Simulation summary

With DFT-HSE06, we obtain for interstitial O in a stack of monoclinic HfO2(010) between Mo(110) electrodes with 5.6 more O per nm² (separation of 1.3 Å from the electrode's top atomic plane facing interface 1, areal concentration 9.4×10¹³ cm⁻²) (remark: one site in one model) a number of electrons transferred from the defect to the electrode (Bader) of -0.98 and a Bader effective charge of the O atom (negative = electrons gained) of -1.24 e.

With transition-state theory on RPBE//r2SCAN+rVV10, we obtain for the etch step *Ir + *Br → IrBr(g) (the Ir is an adatom, and takes Br from the terrace) on Ir(111) with 1.0 Br per nm² on its terrace (1.02 nm² cell) (remark: not checked against measurements; its electronic state is in doubt; the products lie above the transition state) a base-10 logarithm of the rate constant over the barrier, in s⁻¹, at 25 °C of 11.6, a base-10 logarithm of the rate constant over the barrier, in s⁻¹, at 250 °C of 12.0 and a base-10 logarithm of the rate constant over the barrier, in s⁻¹, at 600 °C of 12.3.

Calculations on Ti substituting for Si at the metastable form of the coincidence interface of C54 TiSi2(001) with N-terminated TiN(111) (substituting for Si 0.6 Å from the interface plane, one antisite atom per 1.38 nm², matched at 7:19 surface cells, rotated by 4.2°, TiN strained by -3.1% and -3.6%, with a the shortest axis and c the longest) with DFT-r2SCAN (remark: not checked against measurements; an idealized interface, with no sites tried inside the TiN; the clean interface may be only metastable; the antisite atom relaxes over 1 Å off that site) yield an impurity segregation energy with respect to a substitutional lattice site in bulk TiSi2 (negative if bound) of -3.07 eV.

Calculations on the dissociation step SiCl3N(CH3)2(a) → N(CH3)2(a) + SiCl3(a) on the Si-terminated (10-11) slab of hexagonal MoSi2 with optB88-vdW//rev-vdW-DF2 (remark: the same calculation in rev-vdW-DF2 missed its lab check) yield an ETS − EIS, with the adsorbed reactant as initial state of 1.14 eV and a transition-state energy referenced to the vapor-phase reactant of 0.34 eV.

Calculations on interstitial H (H_i) in h-boron nitride (chemical potentials referenced to the elemental phases) with DFT-HSE06 (remark: not checked against measurements) yield a formation energy ΔEf with the Fermi level at the center of the bandgap of 1.87 eV, an equilibrium charge state for a mid-gap Fermi level of 1 e, a defect formation energy at the valence band maximum (q = +1) of -0.89 eV and a defect formation energy at the valence band maximum (q = -1) of 5.27 eV.

With PBEsol + transition-state theory with r2SCAN vibrations, we obtain for ScSi (Cmcm) (stoichiometric crystal) (remark: the same calculation in r2SCAN missed its lab check on diffusion in compounds; a lower path may exist) a local Arrhenius slope at 300 °C, as an activation energy, of the net-transport (not tracer) diffusivity of Sc in the b direction of 5.08 eV, a log10 of the mass-transport (non-tracer) diffusion coefficient of Sc along the b axis in cm²/s at 100 °C of -68.0, a log10 of the mass-transport (non-tracer) diffusion coefficient of Sc along the b axis in cm²/s at 300 °C of -44.1 and a log10 of the mass-transport (non-tracer) diffusion coefficient of Sc along the b axis in cm²/s at 400 °C of -37.4.

Calculations on GeH2 on hydroxylated α-Al2O3(0001) with 15.3 bridging OH per nm² (molecular adsorption, coverage 0.73 nm⁻²) with rev-vdW-DF2//r2SCAN+rVV10 (remark: not checked against measurements) yield an adsorbate binding energy Eb (more negative = stronger binding) of -1.49 eV.

Calculations on the aqueous conversion of [Sr(C2H3O2)(H2O)8]⁺ (capped square antiprismatic, singlet, ligand bound by 1 carboxyl O) to [Sr(C2H3O2)(H2O)6]⁺ (dodecahedral, singlet, ligand bound by 2 carboxyl O) (balanced by liquid water; ligand, in any protonation state: acetate) with PBE0-D3(BJ)/SMD//B3LYP-D4 with no outer waters (remark: not checked against measurements) yield a Gibbs energy change under standard-state conditions at 25 °C of -11.2 kJ/mol.

With ωB97X-D3(BJ), we obtain for gaseous IrBr(CO)⁻ (doublet, anion of: bromo(carbonyl)iridium) a Hirshfeld charge on Ir of -0.24 e, a Hirshfeld charge on Br of -0.46 e, a charge on the carbonyl ligand from Hirshfeld population analysis of -0.31 e, a Hirshfeld spin population on the Ir atom of 1.05, a Hirshfeld spin population on the Br atom of 0.01 and a Hirshfeld ρs(CO ligand) of -0.06.

Calculations on the dissociation of adsorbed CH3CH2CH2CH2 into adsorbed CH3CH2CH2CH and adsorbed H on the Ru/Si-terminated (110) surface of CsCl-type RuSi with rev-vdW-DF2 (remark: this method missed its lab check) yield an ETS − EIS, with the adsorbed reactant as initial state of 0.77 eV.

Calculations on lutetium-doped GaN, hexagonal BN-like polymorph with planarity enforced, 8.33% cation-site doping (Ga44Lu4N48 SQS supercell, one configuration, coherent with wurtzite (0001) at -3% biaxial strain) with r2SCAN+rVV10 yield a volume per cation of 24.86 Å^3, a c/a lattice parameter ratio of 1.882 and a (σxx + σyy)/2 with z along the plane normal, tensile positive of -15.5 GPa.

With rev-vdW-DF2, we obtain for Al(N(CH3)2)2I/Al3Sc(111) (Al/Sc termination) (remark: some starts fell apart, so it may be short-lived) a ΔZPE of adsorption of 0.04 eV, a Bader charge on the adsorbate (net) of -0.77 e, a Δφ on adsorption at 1.16 nm² per adsorbate of -0.23 eV and a maximum harmonic vibrational wavenumber of the adsorbate of 3034 cm⁻¹.

With LAK on r2SCAN geometries, we obtain for 4H-SiC (space group P6₃mc) with 1.56% of the C atoms replaced by Sn (7.6×10²⁰ cm⁻³) (neutral dopant in a periodic supercell, hexagonal site with 4 Si neighbors, undoped r2SCAN lattice parameters, 3m site symmetry, without SOC) (remark: not checked against measurements; another form is close in energy, and other methods may prefer it) a calculated mean energy of the Sn p level in the gap (above the valence band edge) of 0.86 eV, a calculated bottom of the Sn p level in the gap (above the valence band edge) of 0.65 eV, a calculated top of the Sn p level in the gap (above the valence band edge) of 1.16 eV, an occupancy of the Sn p level in the band gap of 100 % and a share on Sn of the Sn p level in the gap of 34 %.

With DFT-PBEsol, we obtain for Si substituting for Ir at the Σ3 (112)[1-10] symmetric tilt grain boundary in CsCl-type IrAl (one solute atom per 0.88 nm²) (remark: not checked against measurements) an energy change on moving the solute from a substitutional site in bulk IrAl to the most stable segregation site of -1.03 eV.

With ωB97M-V without VV10//ωB97X-D3(BJ), we obtain for gaseous SbCl2(OMe) (name: dichloro(methoxo)antimony) a dipole moment of 1.54 D.

With RPBE, we obtain for a regular Si-Si bond near the interface of SiO2 on relaxed Si0.25Ge0.75(001) (0.7 Å into the Si0.25Ge0.75 from interface 2, total charge 0, reaction: Si-Si + H2 → Si-H + H-Si) (remark: one path at one site in one model; not checked against measurements) an EIS − E(site⁰) − E(H2, gas) of 1.71 eV and an EFS − E(site⁰) − E(H2, gas) of 1.35 eV.

With HSE06 on r2SCAN geometries, we obtain for an H atom (of a hydroxyl; nearest O at 0.969 and 2.14 Å; its O has Ga at 1.98 Å (which has 5 O), In at 2.20 Å (6 O), Zn at 2.30 Å (5 O)) at interstitial H (charge +1; as a hydroxyl; nearest metals Zn at 2.5 Å, Ga at 2.5 Å, In at 2.6 Å, Zn at 2.6 Å and In at 2.9 Å) in amorphous InGaZnO4 (a-InGaZnO4) (remark: such values missed their lab check, which had only other elements; a learned potential made the glass; includes a lasting rearrangement of the glass) a NQCC C_Q for ²H of 0.290 MHz and an asymmetry parameter of the nuclear quadrupole interaction of 0.03.

Calculations on the reaction SiN(CH3)2* → N(CH3)2* + Si* on Si-terminated MnP-type RhSi(011) (axes b < a < c) with harmonic transition-state theory on r2SCAN+rVV10//rev-vdW-DF2 (remark: the same calculation in rev-vdW-DF2 missed its lab check on barriers) yield a log10(kf/s⁻¹) at 200 °C of 11.7, a log10(kf/s⁻¹) at 300 °C of 12.0, a log10(kf/s⁻¹) at 400 °C of 12.2 and a log10 kb (s⁻¹ per site, unit coverages) at 300 °C of 9.7.

With a collision-limit estimate on r2SCAN-D4//PBE0-D3(BJ), we obtain for the gas-phase reaction AlCl3(NH2Me) → AlCl3 + MeNH2 (remark: not checked against measurements) a log10 of the upper-bound first-order rate constant (s⁻¹) in the high-pressure limit at 200 °C of -1.2, a log10 of the upper-bound first-order rate constant (s⁻¹) in the high-pressure limit at 300 °C of 2.2 and a log10 of the upper-bound first-order rate constant (s⁻¹) in the high-pressure limit at 400 °C of 4.5.

With DFT-r2SCAN, we obtain for an O vacancy occupied by a single H atom in amorphous In-Ga-Zn-O (In:Ga:Zn = 1:1:4) (site mean, EF set to the CBM, μ values = ½E(O2) and ½E(H2)) (remark: a learned potential made the glass; not checked against measurements; some of its traps are shallow in r2SCAN, and may ionise in a larger cell) a defect formation energy, q = -1 of 4.87 eV.

Calculations on the gas-phase ion-pair formation e⁻ + TiF4(PMe3) → TiF4⁻ + PMe3⁺ + e⁻ with ωB97M-V//ωB97X-D3(BJ) (remark: not checked against measurements) yield a reaction threshold energy from thermochemistry at 0 K of 6.67 eV.

Calculations on an O atom (bonded to 4 Zn; 3.05 Å from the defect) at interstitial H (charge -1; as H on metal; nearest metals Zn at 1.6 Å, Zn at 1.7 Å, Zn at 2.7 Å, Zn at 2.8 Å and In at 2.8 Å) in a-InZnO (In:Zn = 1:5) with HSE06 on r2SCAN geometries (remark: such values missed their lab check; a learned potential made the glass; usually not the lowest form at this charge) yield a ¹⁷O quadrupole coupling constant (C_Q) of 2.38 MHz.

With r2SCAN+rVV10, we obtain for free-standing h-BN monolayer with one B vacancy and one W adatom, at 6% biaxial tensile strain (at its final position after adsorption) (remark: this method missed its lab check) a magnitude of z relative to the sheet midplane of 0.79 Å.

Calculations on the bcc Mo(110) / 7.1 C atoms per nm² / bcc W(110) junction (stack given from the bottom up, maximum strain 0.3%, parallel close-packed rows) with PBEsol + SOC + Landauer transport (remark: the same calculation in r2SCAN missed its lab check on sharp joins of pure metals; an idealized interface; a lower structure may exist) yield a specific resistance (resistance × area) of 1.06 fΩ m², an average electron reflection coefficient, incident from the bottom Mo of 60.3 %, an average probability that an electron coming from the upper W is reflected of 38.2 % and a Landauer G/A of 0.4655 ×10¹⁵ S/m².

With r2SCAN-D4//ωB97X-D3(BJ), we obtain for the gas-phase ion-pair formation e⁻ + Ni(acac) → Ni⁺ + acac⁻ + e⁻ (acac: acetylacetonato) (remark: not checked against measurements) a reaction threshold energy from thermochemistry at 0 K of 9.70 eV.

Calculations on the reaction Mg-O + H2O → Mg-OH + H-O of one molecule with one Mg-O bond in amorphous CaMgSi2O6 (at one 1.91 Å bond picked as typical, with the attacked Mg bonded to 4 O, and the leaving O to 1 Si, 1 Mg and 1 Ca at angles of 98° and 142° to the bond) with r2SCAN on r2SCAN+rVV10 geometries (remark: barely checked against measurements; a learned potential made the glass; other bonds change too; probably about 0.2 eV too low, to judge by coupled cluster on molecules; the search is unsure in glasses with a metal; the attacked bond doesn't fully break) yield a TS energy (relative to the isolated molecule and bare glass) of 1.30 eV.

With r2SCAN+rVV10 with PBEsol's Born charges and ε∞, we obtain for RP Sr4Hf3O10 (stress-free, space group P21/c, the ideal Ruddlesden-Popper cell's axes a ≤ b, single domain at 0 K and fixed strain) (remark: not checked against measurements; the Ruddlesden-Popper cell can't hold tilts that may lower it) an effective k value along b over ±1 MV/cm of 28.0, an induced polarisation along the b axis at 1 MV/cm of 2.39 μC/cm² and a dielectric energy density at an applied field of 1 MV/cm in the b direction of 1.20 J/cm³.

Calculations on a substrate-free layer, 1.45 nm thick, parallel to the (111) plane of Cu (copper) (Fm-3m) (7-layer slab) with DFT-r2SCAN yield a N(EF) of 0.310 states/(eV atom).

With r2SCAN on r2SCAN+rVV10 geometries, we obtain for one He atom in non-crystalline ZrO2 (site of lowest insertion energy in one supercell, nearest atom of the unperturbed glass 2.38 Å from its center, tightest contact He–O 2.45 Å) (remark: not checked against measurements; a learned potential made the glass) a dissolution energy (referenced to the free gas, negative if favorable) of 0.22 eV.

Calculations on Ti on Ta's site in rock-salt TaC (Fm-3m) with DFT-PBEsol (remark: not checked against measurements) yield an elastic dipole P, with Pij = P δij (positive for expansion of the host) of -3.9 eV.

With transition-state theory on ωB97M-V//r2SCAN+rVV10, we obtain for the reaction O-[C6H11]* + HfCp(NMe2)3 → O-Hf(C5H5)(NMe2)2* + [C6H11]NMe2 (HfCp(NMe2)3 = (cyclopentadienyl)tris(dimethylamido)hafnium) at a full inhibitor layer of 3-hexyne (bound by hexyne + H* → C6H11*; 2.5 per nm²) on amorphous HfO2 surface bearing 6.7 OH groups per nm² (1.19 nm² periodic slab, gas held at 10 Pa) (remark: not checked against measurements; a higher saddle may lie on the way; an unconfirmed saddle; one patch of a glass that a learned potential made; with estimated vibrations) a lg(k/s⁻¹) for the reaction starting from the adsorbed state, 250 °C of -12.6.

Calculations on gaseous WF5(NEt2)⁺ (doublet, cation of: (diethylamido)pentafluorotungsten) with ωB97X-D3(BJ) (remark: the ion is at best metastable) yield a Hirshfeld charge on W of 1.05 e, a minimum Hirshfeld charge on a single F atom of -0.11 e, a highest Hirshfeld charge on any F atom of -0.09 e, a Hirshfeld partial charge on the diethylamino group of 0.51 e, a Hirshfeld spin population on the W atom of 0.03 and a lowest Hirshfeld spin population on a single F atom of -0.01.